crystal  space group  system  functional  remark  result
monoclinic Hf₅S₈  C2/m  (111̄) surface, outermost layer 2 S, subsurface 2 Hf  r2SCAN  -  vacuum work function 3.9 eV
rutile IrO₂  -  dilute oxygen-site fluorine  r2SCAN  with a chemical potential of -1.42 eV for the replaced atom  solution energy relative to the elemental solute -1.29 eV
monoclinic CdZnTe₂  Cm  zinc-site aluminum, Wyckoff site 2a, x = 0.75, y = 0, z = 0.42  r²SCAN+rVV10 with HSE06 band edges  -  (+/0) level relative to the valence band maximum 1.82 eV; (+/0) level's depth below the conduction band minimum 0.02 eV
Nb9Ni4Ge  I4/mcm  (100) surface, ending in Ni over Nb  r2SCAN  -  vacuum work function 4.1 eV
epsilon-Ni₃N  -  (112̄1) surface, outermost layer a half layer of N, subsurface 3 Ni  r2SCAN  -  surface formation energy 1.7 J/m^2
monoclinic CsAuCl₄  C2/c  (101̄) surface, outermost layer Cl, subsurface Cl and CsAu, from the bulk band edges  r²SCAN+rVV10  -  ionization potential (IP) 7.4 eV
α-TeO₂  P4₁2₁2  tellurium-site tin  DD-RSH-CAM  further charges may be stable  ZPL position for hole capture by a center of charge -1 2.68 eV; relaxation energy for hole capture in charge state -1 1.25 eV; mean energy of the phonons coupled to hole capture by a centre of charge -1 55 meV; lower-bound estimate of the Huang–Rhys parameter S for hole trapping in charge state -1 22.7; classical barrier ΔEb for non-radiative hole capture in the -1 charge state 0.41 eV; vertical emission energy for radiative hole capture by the -1 state 1.43 eV
Er2Pd2In  P4/mbm  (201) surface, ending in Pd over Er  r2SCAN  -  surface formation energy 1.2 J/m^2